Calculations on Hf4N in Cmmm with HSE06 yield a density of states within about 0.4 eV of the Fermi level of 0.329 states/eV per atom.